DFT results

r2SCAN run on LiBa2OsO6 (Fm-3m) finished: bulk over shear modulus = 2.08, longitudinal sound speed = 4.69 km/s, transverse sound speed = 2.54 km/s, mean sound speed = 2.83 km/s, Debye temperature = 356 K, minimum lattice thermal conductivity = 0.97 W/(m K)